{"formula": "YCu2", "sg": "Imma", "case": "dilute Ta solute", "xc": "r²SCAN", "remark": "it replaces Y; with a chemical potential of -0.45 eV for the replaced atom", "dissolution energy from the elemental solute [eV]": 1.62}
{"formula": "LuCo₀.₅Ni₀.₅O₃", "sg": "Pnma", "case": "disordered solid solution", "xc": "r²SCAN+U", "mean atomic volume [Å³/atom]": 10.2}
{"formula": "BaSm2PtO5", "sg": "P4/mbm", "case": "V on Pt's site, in the growth that favours it most", "xc": "r²SCAN with HSE06 band edges", "E_form (EF at midgap) [eV]": 4.64}
{"formula": "Cu₀.₁₂₅Mg₀.₈₇₅WO₄", "sg": "P2/c", "case": "disordered solid solution", "xc": "r²SCAN", "heat of mixing [meV atom⁻¹]": 3.2, "regular solution parameter Ω [eV per shared site]": 0.176, "net spin moment ms [μ_B/atom]": 0.00, "ρ_calc [g/cc]": 7.02, "volume in excess of the Vegard's law prediction [%]": -0.4}
{"formula": "scheelite-type CrSrO₄", "case": "As dopant on a Cr site (As_{Cr}), at the allowed chemical potentials that minimize its formation energy", "xc": "r²SCAN with HSE06 band edges", "defect formation energy ΔHD,q (q = 0, EF = EV) [eV]": 1.43, "defect formation energy ΔHD,q (q = -1, EF = EV) [eV]": 3.09}
{"formula": "Sr₂TeF₂", "sg": "I4/mmm", "case": "vacant F site (Va_{F})", "xc": "r²SCAN with HSE06 band edges", "unpaired electron number in the q = +1 state": 0.00, "unpaired electron number in the q = 0 state": 1, "unpaired electron number in the q = -1 state": 0.00}
{"formula": "La6ZnGe2S14", "sg": "P3", "xc": "r²SCAN", "shortest Ge–S distance [Å]": 2.18, "shortest Zn–S distance [Å]": 2.54, "shortest La–S distance [Å]": 2.85}
{"formula": "BeGeAs₂", "sg": "I4̄2d", "case": "Ni dopant on a Ge site (Ni_{Ge})", "xc": "r²SCAN with HSE06 band edges", "0–0 transition energy for hole capture starting from charge state -2 [eV]": 0.94, "relaxation energy E_rel (hole capture, initial charge -2) [eV]": 0.13, "avg. phonon energy (h⁺ capture at q = -2) [meV]": 26, "Huang–Rhys factor S (lower bound, hole capture, q = -2)": 5.1, "classical barrier for nonradiative hole capture in charge state -2 [eV]": 1.22, "emission peak energy for radiative hole capture in charge state -2 [eV]": 0.81}
{"formula": "InIBr4", "sg": "C2/c", "xc": "r²SCAN+rVV10", "mean atomic volume [Å³/atom]": 39.5}
{"formula": "high-temperature monoclinic BiPO₄", "case": "(101) face, terminated by O over O and BiP, from the bulk band edges", "xc": "r²SCAN", "ionization energy [eV]": 7.69}
{"formula": "SrCaTi2O6", "sg": "Pmc21", "case": "Ti vacancy, in the growth that favours it most", "xc": "r²SCAN with HSE06 band edges", "defect formation energy ΔHD,q (q = +2, EF = EV) [eV]": 2.77, "defect formation energy ΔHD,q (q = +1, EF = EV) [eV]": 4.03, "defect formation energy ΔHD,q (q = 0, EF = EV) [eV]": 5.29, "defect formation energy ΔHD,q (q = -1, EF = EV) [eV]": 6.93, "defect formation energy ΔHD,q (q = -2, EF = EV) [eV]": 8.81, "defect formation energy ΔHD,q (q = -4, EF = EV) [eV]": 11.03}
{"formula": "ordered Hf₀.₅Zr₀.₅O₂", "sg": "Pc", "case": "La–Ga defect pair (La_{Zr}–Ga_{Hf}), ordered alloy", "xc": "r²SCAN", "remark": "some electrons of Ga_Hf–La_Zr(-4) may be the host's own; the host may rearrange around Ga_Hf–La_Zr(-4)", "(2-/4-) level relative to the valence band maximum [eV]": 4.64}
{"formula": "fischesserite (AuAg₃Se₂)", "case": "Cd dopant on an Ag site (Cd_{Ag}), at the allowed chemical potentials that minimize its formation energy", "xc": "r²SCAN with HSE06 band edges", "defect formation energy ΔHD,q (q = +1, EF = EV) [eV]": 0.09, "defect formation energy ΔHD,q (q = 0, EF = EV) [eV]": 0.97}
{"formula": "tetragonal TiSrO₃", "case": "vacancy-assisted diffusion of substitutional N on O sites, q=+1", "xc": "RPA+ on HSE06's orbitals", "remark": "The test that the top is a first-order saddle didn't settle; this method missed its lab check", "barrier to long-range migration in 3D [eV]": 1.48}
{"formula": "Lu₀.₁₂₅Al₁.₈₇₅O₃", "sg": "R3̄c", "case": "disordered solid solution", "xc": "r²SCAN", "mean atomic volume [Å³/atom]": 8.8}
{"formula": "GaZnRh₄Fe₂", "sg": "P4/mmm", "case": "(101) face, terminated by a half-occupied layer of Rh over 2 Fe", "xc": "r²SCAN", "work function Φ [eV]": 4.21}
{"formula": "Ca₈SrSb₆", "sg": "R3̄", "case": "(0001) face, terminated by 3 Ca over 3 Sb, from the bulk band edges", "xc": "HSE06", "ionization energy [eV]": 3.11}
{"formula": "YB3O6", "sg": "Ibam", "case": "interstitial O", "xc": "HSE06", "remark": "further charges may be stable", "acceptor ionization energy (0/-) [eV]": 1.68, "(0/-) level's depth below the conduction band minimum [eV]": 5.25, "(-/2-) level relative to the valence band maximum [eV]": 2.08, "(-/2-) level's depth below the conduction band minimum [eV]": 4.85}
{"formula": "GaZn₂Ba₆", "sg": "Fmmm", "xc": "r²SCAN+rVV10", "bulk layer spacing d [Å]": 7.52, "shortest interatomic distance between layers [Å]": 4.75}
{"formula": "wollastonite (CaSiO₃)", "sg": "P1̄", "case": "N dopant on an O site (N_{O}), 2i Wyckoff site with reduced coordinates (0.27, 0.32, 0.28)", "xc": "r²SCAN with HSE06 band edges", "emission bandwidth at 300 K for electron capture by a center of charge 0 [eV]": 0.85}
{"formula": "TlOBr", "sg": "Pmmn", "xc": "HSE06", "calculated electronic band gap of a single layer [eV]": 2.06}
{"formula": "CuBa₂F₆", "sg": "I4/mmm", "case": "(102) face, terminated by a half-occupied layer of F over Ba, from the bulk band edges", "xc": "r²SCAN", "ionization energy [eV]": 5.47}
{"formula": "YOF", "sg": "P2₁/c", "case": "(111̄) face, terminated by F over O", "xc": "r²SCAN", "surface formation energy [J/m^2]": 0.86}
{"formula": "AsSF", "sg": "P2₁/m", "case": "antisite F on the S sublattice (F_{S}), at the allowed chemical potentials that minimize its formation energy", "xc": "r²SCAN+rVV10 with HSE06 band edges", "E_form (EF at midgap) [eV]": 1.20}